Relaxed structures from a DFT study of a Si vacancy near the interface of Si3N4 on Si(001)

They can include metastable forms and reference structures, such as a clean host or a free molecule. Learned potentials proposed many of the starting structures, and made any amorphous part.

A periodic cell (H18N72Si162, charge -4), relaxed in r2SCAN:
252
Lattice="11.5491 0 0 0 11.5491 0 0.5542 0.4135 28.1478" pbc="T T T"
N 6.86 3.548 0.012
Si 6.576 8.954 0.038
N 11.396 5.042 0.08
N 6.562 10.641 0.111
H 0.15 5.975 0.332
N 4.041 3.944 0.452
N 4.159 0.213 0.557
Si 9.719 0.466 0.797
Si 9.918 4.576 0.982
Si 9.734 8.479 0.955
Si 2.481 3.473 1.149
Si 5.643 3.807 1.213
Si 2.546 11.522 1.233
Si 2.822 7.731 1.333
Si 5.645 11.414 1.411
Si 5.215 7.833 1.536
Si 9.969 2.382 2.219
Si 2.13 5.672 2.359
Si 9.777 6.409 2.375
Si 5.891 5.809 2.515
Si 9.645 10.214 2.473
Si 5.985 1.923 2.575
Si 2.157 9.639 2.574
Si 2.261 1.808 2.696
Si 5.717 9.672 2.923
Si 8.031 2.163 3.72
Si 0.18 6.043 3.718
Si 0.194 2.14 3.794
Si 7.88 6.046 3.772
Si 0.097 9.867 3.781
Si 3.969 5.774 3.899
Si 7.832 9.838 3.937
Si 4.134 1.933 4.052
Si 3.839 9.72 4.218
Si 0.18 4.096 5.135
Si 7.932 4.072 5.13
Si 0.16 0.212 5.21
Si 7.894 0.259 5.222
Si 0.166 7.909 5.175
Si 4.039 3.923 5.322
Si 3.941 7.693 5.347
Si 7.852 7.883 5.25
Si 3.997 0.113 5.489
Si 9.824 4.041 6.548
Si 9.8 0.162 6.614
Si 2.057 4.01 6.599
Si 6.019 4.021 6.58
Si 5.93 7.826 6.621
Si 9.796 7.84 6.583
Si 2.01 0.173 6.703
Si 6.006 0.172 6.683
Si 2.013 7.818 6.653
Si 9.805 2.124 7.937
Si 2.044 2.121 8.008
Si 5.97 2.126 7.991
Si 2.046 5.907 8.003
Si 5.964 5.916 7.984
Si 9.787 5.93 7.976
Si 2.06 9.747 8.002
Si 5.959 9.748 7.988
Si 9.786 9.756 7.973
Si 4.01 2.115 9.321
Si 7.898 2.117 9.342
Si 4.011 5.927 9.322
Si 4.01 9.751 9.337
Si 11.682 2.112 9.369
Si 7.861 5.928 9.374
Si 11.688 5.906 9.375
Si 7.861 9.73 9.372
Si 11.697 9.723 9.374
Si 4.008 11.704 10.64
Si 7.859 0.162 10.661
Si 4.006 4.031 10.71
Si 4.011 7.821 10.732
Si 11.705 11.693 10.664
Si 7.853 4.012 10.76
Si 11.705 4.019 10.771
Si 7.831 7.822 10.793
Si 11.702 7.802 10.782
Si 5.92 0.192 11.999
Si 9.782 11.65 12.005
Si 2.091 11.721 11.998
Si 2.113 4.029 12.11
Si 5.89 3.984 12.117
Si 9.778 4.023 12.122
Si 2.109 7.803 12.136
Si 5.882 7.825 12.177
Si 9.767 7.796 12.15
Si 9.774 2.018 13.329
Si 2.15 2.071 13.393
Si 2.08 9.812 13.358
Si 9.782 9.766 13.433
Si 5.887 9.869 13.402
Si 5.755 2.041 13.459
Si 2.147 5.89 13.591
Si 5.88 5.851 13.568
Si 9.784 5.899 13.59
Si 7.795 1.954 14.576
Si 11.728 2.004 14.62
Si 7.825 9.753 14.741
Si 11.737 9.836 14.753
Si 3.944 10.064 14.758
Si 7.807 5.807 14.946
Si 3.88 1.854 14.999
Si 11.752 5.925 14.951
Si 4.042 5.784 15.101
Si 4.205 8.07 15.875
Si 7.741 11.705 16.044
Si 7.854 3.692 16.106
Si 11.714 3.828 16.071
Si 0.427 11.769 16.098
Si 7.809 7.843 16.169
Si 0.349 7.968 16.202
Si 3.938 3.683 16.556
Si 3.224 11.396 16.711
H 9.665 9.799 17.082
Si 9.793 0.673 17.239
Si 9.821 3.14 17.272
Si 9.812 8.313 17.272
Si 2.491 8.549 17.3
Si 5.921 8.456 17.459
Si 5.723 11.62 17.46
Si 6.12 3.163 17.638
Si 1.757 3.345 17.746
N 2.457 10.164 18.02
N 6.039 10.046 18.224
N 6.203 1.498 18.485
N 1.487 1.837 18.456
N 2.816 7.33 18.505
H 6.36 6.505 18.68
N 5.704 7.283 18.731
H 6.862 10.058 18.836
N 9.81 3.999 18.873
N 6.63 4.304 18.941
N 1.298 4.657 18.932
H 11.601 7.278 18.928
N 11.317 9.95 19.293
Si 4.21 6.789 19.389
Si 10.092 11.208 19.355
N 4.008 5.074 19.474
Si 1.411 7.372 19.499
Si 1.494 10.235 19.525
Si 8.226 4.065 19.643
Si 10.001 8.755 19.562
Si 11.342 4.276 19.752
Si 0.854 1.454 19.961
N 8.938 10.108 20.097
Si 6.411 1.69 20.213
Si 5.366 4.291 20.196
N 10.778 0.859 20.313
Si 2.428 4.939 20.269
N 1.786 8.826 20.417
H 10.131 1.613 20.515
N 7.824 2.628 20.611
N 1.768 11.593 20.636
N 5.11 2.709 20.731
N 0.532 2.986 20.688
N 1.754 6.416 20.833
N 9.39 7.792 20.943
H 6.236 8.746 20.924
H 4.056 10.212 20.86
N 8.392 5.071 21.057
N 4.198 7.184 21.169
N 10.956 5.106 21.274
N 6.02 0.583 21.525
Si 2.634 7.804 21.469
Si 8.453 9.254 21.527
H 6.502 5.806 21.592
Si 9.607 6.176 21.641
N 5.785 5.095 21.681
N 6.715 9.274 21.654
N 3.062 4.413 21.825
N 4.04 10.393 21.866
Si 11.26 3.53 22.044
Si 8.303 3.615 21.969
Si 2.684 11.489 22.132
Si 4.898 1.803 22.168
Si 4.28 5.72 22.193
Si 5.753 10.581 22.261
N 3.187 1.587 22.382
N 9.791 2.811 22.374
H 11.607 8.777 22.438
Si 2.504 3.122 22.824
H 11.027 11.641 22.773
N 11.331 8.004 23.032
N 2.43 8.124 23.066
N 0.822 3.069 23.229
N 9.002 9.568 23.2
N 9.288 6.449 23.388
N 7.995 3.834 23.692
N 2.111 10.867 23.747
N 8.238 0.964 23.848
N 5.457 2.039 23.826
Si 9.836 8.108 23.797
N 10.909 11.565 23.786
Si 9.111 2.442 23.886
N 4.219 5.969 23.909
Si 1.137 7.459 23.888
N 6.089 10.82 23.983
N 1.368 5.817 24.088
H 4.441 7.937 24.212
Si 9.252 11.101 24.154
Si 2.688 9.286 24.268
Si 6.605 0.885 24.432
N 3.094 3.543 24.367
H 0.596 5.317 24.517
Si 8.397 5.354 24.451
Si 2.831 5.216 24.733
N 4.317 8.838 24.664
Si 0.825 11.561 24.735
Si 11.985 2.759 24.84
N 7.041 6.316 24.869
Si 5.494 5.654 25.003
N 10.276 2.532 25.066
Si 4.474 2.807 25.062
N 1.433 8.46 25.289
Si 5.577 9.775 25.263
N 1.306 1.503 25.521
N 10.115 8.41 25.527
N 5.245 4.154 25.782
N 8.827 10.846 25.833
N 11.946 4.101 25.903
N 9.117 4.914 25.991
N 11.914 10.731 26.111
N 6.59 1.007 26.178
Si 10.302 3.748 26.238
Si 11.687 9.053 26.227
N 3.938 1.74 26.308
N 6.996 8.849 26.256
Si 8.836 9.234 26.332
Si 6.772 7.091 26.427
N 2.818 5.35 26.478
N 4.757 10.586 26.491
N 5.197 6.533 26.557
Si 2.317 1.729 26.93
Si 5.046 0.635 26.99
H 4.047 10.041 26.962
Si 8.015 11.94 27.022
Si 4.446 5.075 27.063
Si 1.421 4.587 27.157
H 10.235 3.274 27.617
Si 8.589 5.101 27.67
N 7.794 6.599 27.669
Si 12.005 11.09 27.799
N 9.047 1.333 27.883
N 2.067 3.191 27.922
H 2.982 8.322 28.05
N 8.857 9.011 28.04
N 11.611 9.261 27.993
N 2.049 11.891 27.974
H 7.756 2.994 28.108
H 8.387 7.327 28.059

A periodic cell (H18N72Si162, charge -4), relaxed in r2SCAN:
252
Lattice="11.5491 0 0 0 11.5491 0 0.5542 0.4135 28.1478" pbc="T T T"
N 6.826 3.564 0.004
N 11.368 5.073 0.071
Si 6.552 8.98 0.053
N 6.531 10.667 0.109
H 0.112 6.008 0.325
N 4.015 3.977 0.435
N 4.137 0.262 0.552
Si 9.689 0.478 0.816
Si 9.9 4.588 0.986
Si 9.711 8.483 0.964
Si 2.457 3.508 1.143
Si 5.615 3.826 1.208
Si 2.528 11.552 1.234
Si 2.817 7.748 1.333
Si 5.62 11.441 1.41
Si 5.205 7.846 1.544
Si 9.969 2.396 2.223
Si 2.125 5.69 2.357
Si 9.771 6.417 2.382
Si 5.889 5.819 2.514
Si 9.636 10.222 2.481
Si 5.98 1.94 2.57
Si 2.158 9.658 2.571
Si 2.26 1.835 2.691
Si 5.714 9.691 2.922
Si 8.032 2.159 3.717
Si 0.181 6.034 3.716
Si 0.198 2.134 3.791
Si 7.881 6.038 3.774
Si 0.099 9.857 3.777
Si 3.97 5.771 3.896
Si 7.83 9.83 3.945
Si 4.137 1.928 4.048
Si 3.841 9.712 4.222
Si 0.22 4.086 5.128
Si 7.959 4.063 5.129
Si 0.19 0.2 5.206
Si 7.916 0.251 5.225
Si 0.197 7.894 5.175
Si 4.068 3.915 5.317
Si 3.963 7.681 5.348
Si 7.871 7.867 5.258
Si 4.022 0.104 5.489
Si 9.868 4.009 6.529
Si 9.835 0.134 6.607
Si 2.095 3.976 6.599
Si 6.051 4.003 6.576
Si 5.953 7.791 6.628
Si 9.832 7.803 6.578
Si 2.04 0.142 6.706
Si 6.033 0.151 6.688
Si 2.043 7.779 6.66
Si 9.871 2.101 7.924
Si 2.102 2.09 8.009
Si 6.02 2.11 7.989
Si 2.112 5.863 8.009
Si 6.012 5.88 8.001
Si 9.857 5.882 7.962
Si 2.113 9.71 7.999
Si 6.006 9.715 7.983
Si 9.845 9.721 7.956
Si 4.067 2.08 9.327
Si 7.968 2.096 9.317
Si 4.063 9.694 9.335
Si 7.924 9.675 9.348
Si 0.196 2.071 9.368
Si 0.209 5.847 9.373
Si 4.062 5.856 9.354
Si 7.941 5.859 9.36
Si 0.206 9.676 9.368
Si 4.08 11.658 10.62
Si 7.954 11.678 10.596
Si 4.086 7.765 10.742
Si 0.229 11.647 10.653
Si 0.226 3.967 10.783
Si 4.042 3.958 10.77
Si 7.938 3.961 10.78
Si 0.244 7.744 10.767
Si 7.974 7.749 10.761
Si 6.027 11.678 11.926
Si 9.844 11.616 11.972
Si 2.174 11.662 11.982
Si 5.968 3.9 12.128
Si 2.179 7.739 12.15
Si 6.025 7.696 12.101
Si 2.138 3.932 12.192
Si 9.871 3.977 12.152
Si 9.895 7.75 12.167
Si 6.19 9.753 13.225
Si 9.886 1.962 13.33
Si 2.158 9.763 13.347
Si 5.866 1.927 13.45
Si 10.002 9.75 13.406
Si 2.04 1.94 13.469
Si 2.167 5.834 13.632
Si 5.985 5.77 13.571
Si 9.921 5.855 13.629
Si 4.243 9.813 14.429
Si 7.911 1.88 14.568
Si 8.039 9.687 14.688
Si 11.669 1.56 14.811
Si 0.333 10.175 14.812
Si 3.916 1.881 14.93
Si 7.919 5.742 14.943
Si 4.104 5.728 15.075
Si 11.838 5.896 15.097
Si 4.362 8.006 15.821
Si 11.731 3.629 16.01
Si 8.108 11.626 16.017
Si 7.933 3.619 16.1
Si 7.946 7.794 16.137
Si 0.405 8.187 16.118
Si 4.05 11.376 16.176
Si 3.978 3.627 16.586
Si 2.595 8.793 17.037
N 2.677 10.645 17.129
Si 10.086 0.582 17.31
Si 9.87 3.055 17.318
Si 9.88 8.288 17.327
H 9.616 9.772 17.281
Si 6.07 8.432 17.417
Si 6.151 11.578 17.387
Si 6.178 3.136 17.618
Si 1.732 3.23 17.728
Si 1.226 11.478 17.831
N 6.163 10.015 18.191
N 2.984 7.656 18.397
N 6.28 1.473 18.464
N 1.445 1.603 18.517
H 6.429 6.499 18.692
N 5.821 7.314 18.736
H 11.78 7.437 18.673
N 9.794 4.017 18.874
N 6.638 4.303 18.917
N 1.318 4.538 18.918
H 6.878 9.961 18.932
Si 4.275 6.925 19.334
Si 1.53 7.614 19.31
N 4.018 5.197 19.393
Si 9.822 11.141 19.475
Si 8.217 4.061 19.65
Si 11.312 4.304 19.738
Si 9.7 8.685 19.661
N 10.984 9.826 19.787
Si 1.037 10.362 19.922
Si 0.647 1.396 20.12
Si 5.341 4.337 20.135
N 8.571 10.053 20.118
Si 6.393 1.692 20.196
Si 2.441 5.055 20.165
N 1.893 8.996 20.329
N 10.533 0.866 20.359
H 9.909 1.666 20.412
N 7.801 2.623 20.621
N 1.765 6.563 20.619
N 5.081 2.742 20.669
N 0.414 2.974 20.654
H 3.898 10.331 20.932
N 9.141 7.752 21.028
N 1.43 11.651 21.048
N 8.361 5.051 21.077
N 4.188 7.279 21.139
H 5.985 8.643 21.174
N 10.942 5.152 21.258
Si 2.614 7.898 21.411
N 5.965 0.607 21.517
N 5.735 5.139 21.629
H 6.496 5.806 21.57
Si 8.233 9.219 21.616
Si 9.541 6.169 21.68
N 3.002 4.523 21.752
N 6.514 9.237 21.813
N 3.929 10.506 21.937
Si 8.255 3.607 21.988
Si 11.207 3.566 22.034
Si 4.872 1.86 22.142
Si 4.253 5.8 22.154
Si 5.644 10.636 22.314
Si 2.608 11.595 22.312
N 3.161 1.687 22.367
N 9.755 2.848 22.398
H 11.489 8.854 22.444
Si 2.472 3.224 22.78
H 11.005 11.626 22.801
N 11.252 8.034 22.991
N 2.357 8.208 23.011
N 0.795 3.127 23.198
N 8.906 9.569 23.231
N 9.277 6.43 23.428
N 7.942 3.838 23.711
N 5.426 2.092 23.806
Si 1.077 7.516 23.842
Si 9.777 8.117 23.811
N 10.865 11.549 23.811
N 8.201 0.99 23.856
Si 9.08 2.463 23.907
N 4.194 6.031 23.876
N 2.1 10.933 23.877
N 1.341 5.877 24.044
N 6.018 10.888 24.017
H 4.41 7.976 24.205
Si 9.197 11.114 24.168
N 3.064 3.617 24.326
Si 2.645 9.319 24.28
Si 6.566 0.94 24.447
H 0.573 5.373 24.48
Si 8.361 5.351 24.478
Si 2.801 5.286 24.714
N 4.272 8.873 24.661
Si 11.968 2.815 24.818
Si 0.761 11.598 24.795
N 7.018 6.34 24.869
Si 4.43 2.856 25.038
Si 5.461 5.701 24.988
N 10.264 2.562 25.063
N 1.372 8.495 25.257
Si 5.529 9.812 25.28
N 1.258 1.553 25.529
N 10.076 8.439 25.531
N 5.202 4.199 25.759
N 8.778 10.873 25.843
N 11.924 4.16 25.874
N 9.082 4.912 26.009
N 6.559 1.063 26.19
Si 10.292 3.77 26.246
Si 11.646 9.076 26.239
N 11.853 10.76 26.155
N 3.9 1.782 26.284
N 6.96 8.876 26.258
Si 8.795 9.26 26.34
Si 6.745 7.119 26.427
N 2.786 5.401 26.459
N 5.162 6.575 26.542
N 4.718 10.626 26.507
Si 2.283 1.766 26.931
Si 7.982 0.424 27.031
Si 5.011 0.684 26.987
H 4.035 10.081 27.016
Si 1.394 4.631 27.142
Si 4.415 5.115 27.051
H 10.271 3.287 27.623
Si 8.559 5.117 27.682
N 7.768 6.618 27.663
Si 11.98 11.104 27.84
N 9.03 1.355 27.886
N 2.041 3.234 27.908
H 2.983 8.335 28.048
N 8.831 9.033 28.046
N 11.596 9.257 28.007
N 2.024 11.925 27.974
H 7.726 3.012 28.103
H 8.348 7.346 28.07

A periodic cell (H18N72Si162, charge -3, net moment 1 μB), relaxed in r2SCAN:
252
Lattice="11.5491 0 0 0 11.5491 0 0.5542 0.4135 28.1478" pbc="T T T"
N 6.867 3.542 0.019
Si 6.577 8.951 0.032
N 11.404 5.039 0.088
N 6.567 10.638 0.115
H 0.136 5.986 0.311
N 4.043 3.944 0.456
N 4.162 0.214 0.562
Si 9.723 0.463 0.794
Si 9.922 4.572 0.979
Si 9.736 8.477 0.951
Si 2.485 3.47 1.146
Si 5.646 3.804 1.211
Si 2.55 11.52 1.233
Si 2.822 7.726 1.333
Si 5.65 11.411 1.409
Si 5.219 7.833 1.537
Si 9.969 2.377 2.218
Si 2.129 5.667 2.358
Si 9.776 6.402 2.376
Si 5.889 5.808 2.515
Si 9.643 10.208 2.475
Si 5.988 1.919 2.575
Si 2.161 9.637 2.577
Si 2.264 1.807 2.699
Si 5.718 9.672 2.926
Si 8.033 2.159 3.724
Si 0.18 6.045 3.717
Si 0.196 2.142 3.795
Si 7.878 6.045 3.775
Si 0.098 9.869 3.78
Si 3.968 5.769 3.9
Si 7.831 9.837 3.943
Si 4.138 1.928 4.056
Si 3.84 9.721 4.222
Si 0.175 4.098 5.135
Si 7.927 4.071 5.129
Si 0.158 0.212 5.207
Si 7.891 0.258 5.226
Si 0.161 7.911 5.171
Si 4.039 3.92 5.32
Si 3.941 7.692 5.342
Si 7.849 7.88 5.252
Si 3.997 0.112 5.494
Si 9.816 4.043 6.548
Si 9.799 0.162 6.614
Si 2.055 4.013 6.594
Si 6.016 4.019 6.58
Si 2.012 7.823 6.646
Si 5.928 7.824 6.62
Si 9.794 7.841 6.583
Si 2.006 0.178 6.703
Si 6.005 0.171 6.687
Si 9.798 2.126 7.939
Si 2.035 2.126 8.007
Si 5.967 2.126 7.993
Si 2.041 5.91 8
Si 5.961 5.915 7.984
Si 9.781 5.931 7.979
Si 2.055 9.749 8.001
Si 5.957 9.746 7.99
Si 9.784 9.755 7.975
Si 4.004 2.121 9.319
Si 7.893 2.117 9.345
Si 4.007 5.931 9.318
Si 4.008 9.754 9.333
Si 11.675 2.117 9.369
Si 7.855 5.927 9.379
Si 11.685 5.906 9.374
Si 7.859 9.728 9.372
Si 11.695 9.724 9.375
Si 4.003 0.158 10.634
Si 7.854 0.16 10.659
Si 4 4.036 10.707
Si 4.006 7.825 10.728
Si 11.7 11.696 10.661
Si 7.848 4.011 10.765
Si 11.698 4.021 10.772
Si 7.827 7.824 10.797
Si 11.698 7.8 10.78
Si 2.087 0.175 11.993
Si 5.914 0.192 11.996
Si 9.777 11.652 12.004
Si 2.109 4.033 12.108
Si 5.883 3.983 12.116
Si 9.775 4.024 12.127
Si 2.106 7.802 12.134
Si 5.874 7.829 12.181
Si 9.764 7.795 12.15
Si 9.769 2.017 13.333
Si 2.146 2.075 13.389
Si 2.07 9.812 13.351
Si 9.778 9.768 13.428
Si 5.88 9.876 13.407
Si 5.747 2.036 13.458
Si 2.144 5.891 13.591
Si 5.876 5.851 13.567
Si 9.779 5.901 13.592
Si 7.788 1.958 14.574
Si 11.728 2.01 14.619
Si 7.823 9.754 14.738
Si 11.731 9.839 14.75
Si 3.93 10.052 14.753
Si 7.802 5.809 14.945
Si 11.748 5.929 14.949
Si 3.867 1.858 15.004
Si 4.039 5.779 15.098
Si 4.204 8.063 15.871
Si 7.744 11.707 16.039
Si 7.852 3.694 16.106
Si 11.715 3.833 16.068
Si 0.435 11.772 16.093
Si 7.81 7.844 16.168
Si 0.347 7.972 16.199
Si 3.935 3.685 16.562
Si 3.221 11.396 16.704
H 9.664 9.799 17.072
Si 9.803 0.675 17.241
Si 9.823 3.146 17.272
Si 9.812 8.314 17.273
Si 2.493 8.546 17.295
Si 5.92 8.456 17.456
Si 5.723 11.623 17.468
Si 6.121 3.164 17.642
Si 1.753 3.348 17.747
N 2.459 10.168 18.005
N 6.037 10.046 18.22
N 1.473 1.833 18.444
N 6.208 1.498 18.486
N 2.816 7.329 18.499
H 6.362 6.507 18.68
N 5.701 7.28 18.721
H 6.855 10.055 18.838
N 9.811 3.999 18.871
N 6.631 4.303 18.941
N 1.299 4.658 18.932
H 11.602 7.281 18.924
N 11.32 9.952 19.287
Si 4.21 6.787 19.386
Si 10.095 11.208 19.361
N 4.008 5.072 19.472
Si 1.412 7.373 19.496
Si 1.498 10.238 19.52
Si 8.228 4.066 19.644
Si 10.004 8.756 19.564
Si 11.343 4.276 19.753
Si 0.854 1.455 19.959
N 8.941 10.108 20.098
Si 6.415 1.69 20.217
Si 5.367 4.29 20.197
N 10.78 0.859 20.316
Si 2.429 4.94 20.271
N 1.794 8.83 20.408
H 10.133 1.611 20.527
N 7.828 2.628 20.611
N 1.774 11.597 20.629
N 5.112 2.708 20.731
N 0.536 2.986 20.687
N 1.756 6.419 20.831
N 9.393 7.792 20.942
H 6.234 8.737 20.934
H 4.06 10.211 20.86
N 8.395 5.072 21.058
N 4.2 7.184 21.165
N 10.959 5.105 21.274
N 6.023 0.582 21.528
Si 2.638 7.808 21.465
Si 8.454 9.254 21.529
H 6.505 5.805 21.591
Si 9.61 6.176 21.642
N 5.786 5.096 21.68
N 6.717 9.273 21.655
N 3.064 4.415 21.826
N 4.042 10.393 21.866
Si 11.263 3.528 22.045
Si 8.306 3.615 21.971
Si 2.687 11.49 22.13
Si 4.9 1.803 22.17
Si 4.283 5.722 22.194
Si 5.755 10.58 22.263
N 3.189 1.588 22.381
N 9.794 2.81 22.374
H 11.609 8.784 22.444
Si 2.507 3.122 22.825
H 11.028 11.641 22.775
N 11.333 8.004 23.03
N 2.432 8.126 23.062
N 0.826 3.068 23.23
N 9.004 9.567 23.202
N 9.29 6.449 23.389
N 7.998 3.834 23.693
N 2.112 10.868 23.745
N 5.458 2.039 23.828
Si 9.839 8.108 23.797
N 10.911 11.565 23.788
N 8.24 0.964 23.852
Si 9.114 2.441 23.887
N 4.221 5.97 23.91
Si 1.14 7.458 23.884
N 6.091 10.819 23.986
N 1.371 5.817 24.087
H 4.44 7.936 24.218
Si 9.254 11.1 24.155
Si 2.689 9.287 24.266
Si 6.607 0.885 24.434
N 3.097 3.543 24.368
H 0.597 5.317 24.511
Si 8.4 5.354 24.451
Si 2.833 5.216 24.733
N 4.316 8.839 24.667
Si 0.828 11.561 24.734
Si 11.988 2.759 24.84
N 7.045 6.317 24.873
Si 5.497 5.654 25.004
N 10.279 2.532 25.067
Si 4.476 2.808 25.063
N 1.436 8.459 25.287
Si 5.576 9.776 25.264
N 1.307 1.502 25.525
N 10.119 8.408 25.529
N 5.249 4.154 25.785
N 8.831 10.846 25.838
N 11.95 4.1 25.905
N 9.12 4.915 25.994
N 11.918 10.729 26.112
N 6.592 1.006 26.182
Si 10.306 3.748 26.237
Si 11.69 9.051 26.225
N 3.94 1.742 26.312
N 6.999 8.848 26.265
Si 8.841 9.232 26.333
Si 6.775 7.087 26.43
N 2.82 5.349 26.48
N 4.761 10.586 26.498
N 5.199 6.533 26.561
Si 2.319 1.728 26.931
Si 5.048 0.636 26.991
H 4.039 10.046 26.956
Si 8.017 11.939 27.022
Si 4.449 5.075 27.063
Si 1.424 4.587 27.157
H 10.238 3.274 27.617
Si 8.59 5.098 27.669
N 7.793 6.595 27.679
Si 12.009 11.088 27.796
N 9.046 1.331 27.892
N 2.066 3.191 27.929
N 8.86 9.007 28.043
N 11.615 9.261 27.994
N 2.05 11.89 27.979
H 7.762 2.989 28.113
H 8.391 7.322 28.06
H 2.984 8.316 28.051
